Calculated properties

We ran HISS on S at the site of a nitrogen dangling bond with three Ga neighbours, near the interface of SiO2 grown on the polar faces of GaN (in the GaN, 1.1 Å away from interface 2 with SiO2, nitrogen face (000-1)) (remark: one site in one model; one charge is only metastable; the carrier is trapped on other atoms nearby; the same calculation in HSE06 missed its lab check) and found that its transition level above valence band of GaN (+2/+1) is -0.23 eV. We ran hybrid DFT (HSE06) on Se at the site of a nitrogen dangling bond with three Ga neighbours, near the interface of Si3N4 grown on the polar faces of GaN (in the GaN, 1.0 Å away from interface 2 with Si3N4, nitrogen face (000-1)) (remark: one site in one model; this method missed its lab check) and found that its transition level above valence band of GaN (+2/+1) is 0.81 eV and its transition level above valence band of GaN (+1/0) is 1.03 eV. We ran TASK on a Ga vacancy near the Al2SiO5/GaN(0001) interface (in the GaN, 3.5 Å away from interface 1 with Al2SiO5, gallium face (0001)) (remark: one site in one model; a metastable level in HSE06; includes a wider rearrangement of the stack; the same calculation in HSE06 missed its lab check) and found that its transition level above valence band of GaN (+1/0) is 1.46 eV. When an O vacancy near the interface of HfO2 on GaN(0001) (1.9 Å into the amorphous HfO2 from interface 2, the N face, (000-1), of GaN against HfO2, at a site bonded to 2 Hf) is calculated with TASK (remark: one site in one model; one charge is only metastable; the same calculation in HSE06 missed its lab check), the transition level above valence band of GaN (+1/0) is 3.37 eV. We ran DFT (r2SCAN) on an Al vacancy near the heterointerface of Al0.5Ga0.5N grown pseudomorphically on GaN(0001) (1.0-Å depth in Al0.5Ga0.5N relative to interface 2, where Al0.5Ga0.5N meets the (000-1) N-face of GaN, 4 bonds to N) (remark: one site in one model; the same calculation in HSE06 missed its lab check) and found that its transition level above valence band of GaN (0/-1) is 0.84 eV, its transition level above valence band of GaN (-1/-2) is 1.28 eV and its transition level above valence band of GaN (-2/-3) is 1.61 eV. We ran TASK on missing O atom near the interface of an Al2O3 film on GaN(0001) (interface 1, GaN (0001) (Ga face)/amorphous Al2O3, d = 2.7 Å into the Al2O3) (remark: one site in one model; one charge is only metastable; includes a wider rearrangement of the stack; a nearby site is lower; a lower state of another sort isn't counted; a lower structure may be missing; the same calculation in HSE06 missed its lab check) and found that its transition level above valence band of GaN (+2/0) is 3.13 eV. When a Ga vacancy near the interface of pseudomorphic Al0.25Ga0.75N on GaN(0001) (4.2 Å into the Al0.25Ga0.75N from interface 1, the Ga face, (0001), of GaN against Al0.25Ga0.75N, at a site bonded to 4 N) is calculated with hybrid DFT (HSE06) (remark: one site in one model; a metastable level; the defect moves or rebonds away from this site; not converged with the cell's size; this method missed its lab check), the transition level above valence band of GaN (+3/+2) is 1.06 eV, the transition level below conduction band of GaN (+3/+2) is 2.15 eV, the transition level above valence band of Al0.25Ga0.75N (+3/+2) is 1.23 eV and the transition level below conduction band of Al0.25Ga0.75N (+3/+2) is 2.48 eV.